Simulation summary

Ag2GeSe2S(110) in Cmc2_1, No. 36, SeS termination above Ge | r²SCAN+rVV10 | outward shift δz of outer Se atoms with respect to mid-slab 0.11 Å | outward shift δz of outer S atoms with respect to mid-slab 0.10 Å
In2Mg4N(103) in I4_1/amd, No. 141, Mg (out of Mg2In) termination above MgIn (out of Mg2In) and Mg2InN | r²SCAN | outward shift δz of outer Mg atoms with respect to mid-slab -0.34 Å